## YSi3 [I4/mmm], (001) surface, ending in half a plane of Y over Y
r2SCAN results
outward shift δz of outer Y atoms with respect to mid-slab: -0.29 angstrom

## CuPt-ordered GaAlAs$_2$ [R3m], Al on the Ga site, in the growth that favours it most
r2SCAN with HSE06 band edges results
formation energy E$_f$ of the defect with charge 0 for a Fermi level at the top of the valence band: 0.02 eV

## diamond (C), N on a lattice site adjacent to O on a lattice site
r2SCAN results
transition level ε(0/+1) measured from the VBM: 1.81 eV
transition level ε(−1/0) measured from the VBM: 3.78 eV

## BiScO$_4$ [Cmmm], Sc-site vacancy
r2SCAN with HSE06 band edges results
transition level ε(+2/+3) measured from the VBM: 0.79 eV
transition level ε(+2/+3) measured down from the CBM: 0.95 eV
transition level ε(+1/+2) measured from the VBM: 0.90 eV
transition level ε(+1/+2) measured down from the CBM: 0.85 eV